DFT results

C2N4S2 [C2/m] was studied in r²SCAN+D4, where its mass per unit volume equals 1.97 g/cc and its signed distance to the hull of all other phases (positive above) equals 379 meV/atom.

Within r²SCAN, CaBeO2 [I-42d] is found to have a mass per unit volume of 3.33 g/cc and a cohesive energy E_c of 5.80 eV/atom.

LiOH·H2O [Cmc2_1] was studied in r²SCAN+D4, where its mass per unit volume equals 1.55 g/cc and its signed distance to the hull of all other phases (positive above) equals 74 meV/atom. Measurements on LiOH(H2O) (monoclinic, C2/m) find a density of 1510 kg/m³ (298 K).

BaLaMn2O6 [R-3] was studied in r²SCAN, where its mass per unit volume equals 6.39 g/cc, its signed distance to the hull of all other phases (positive above) equals 27 meV/atom and its cohesive energy E_c equals 5.74 eV/atom.

Within r²SCAN+rVV10, LaPdBi [P63/mmc] is found to have a mass per unit volume of 9.56 g/cc, a signed distance to the hull of all other phases (positive above) of 63 meV/atom, a cohesive energy E_c of 4.77 eV/atom and a density of states at the Fermi energy of 0.12 per eV per atom.

Ce2Pd6Cu11 [R-3m] was studied in GGA-PBE, where its mass per unit volume equals 9.32 g/cc, its signed distance to the hull of all other phases (positive above) equals 49 meV/atom, its cohesive energy E_c equals 3.97 eV/atom and its density of states at the Fermi energy equals 0.88 per eV per atom.

Within r²SCAN+U+rVV10, RbVWBr6 [P3] is found to have a mass per unit volume of 4.45 g/cc.

Within r²SCAN+rVV10, GdI2 [P2/c] is found to have a mass per unit volume of 6.20 g/cc, a cohesive energy E_c of 3.84 eV/atom and a density of states at the Fermi energy of 0.568 per eV per atom.

Within r²SCAN, Ta2MnFe [P4/mmm] is found to have a mass per unit volume of 13.82 g/cc, a signed distance to the hull of all other phases (positive above) of 33 meV/atom, a cohesive energy E_c of 6.03 eV/atom and a density of states at the Fermi energy of 0.61 per eV per atom.

Within GGA-PBE, HfZn2Ga2 [Cmmm] is found to have a mass per unit volume of 9.05 g/cc, a signed distance to the hull of all other phases (positive above) of 14 meV/atom, a cohesive energy E_c of 3.06 eV/atom and a density of states at the Fermi energy of 0.31 per eV per atom.

Within GGA-PBE, BiNiO(AsO4) [P-1] is found to have a mass per unit volume of 6.45 g/cc, a signed distance to the hull of all other phases (positive above) of 59 meV/atom and a cohesive energy E_c of 4.35 eV/atom.

SeCl4 (selenium tetrachloride) [I-43m] was studied in r²SCAN+D4, where its mass per unit volume equals 2.67 g/cc and its signed distance to the hull of all other phases (positive above) equals -226 meV/atom. In the lab, SeCl4 (C2/c) shows a density of 2.6 g/cm³ (298 K).